With r2SCAN, we obtain for IrAsP (P2_1/c) a calculated lowest direct bandgap of 1.21 eV and a calculated band gap including spin-orbit coupling of 0.40 eV.